DFT results

RPBE//r2SCAN+rVV10 predicts that the reaction O-GaEt2* + H2O + H2O → O-GaEt(OH)* + C2H6 + H2O (co-reactant's ligand exchange; following O-H* + GaEt3 → O-GaEt2* + C2H6; the grafted Ga is bonded to one O and one OH of the surface) on hydroxylated (101) surface of α-cristobalite SiO2, 4.9 OH nm⁻², all single silanols (slab model with a 1.63 nm² lateral cell) (remark: r2SCAN+rVV10 missed its lab check on barriers) has an activation barrier from the adsorbed state of 1.07 eV, a TS energy vs. separated reactants of 0.20 eV and a reverse barrier from the adsorbed products of 0.92 eV.
r2SCAN+rVV10 gives the reaction SnCl4 → SnCl3* + Cl* on H-terminated Si(100)-(2×1), one H per surface dimer atom (1.18 nm² of surface per supercell) (remark: this method missed its lab check on barriers) an Ea from the adsorbed state of 1.69 eV and an apparent activation energy relative to the separated reactants of 1.31 eV.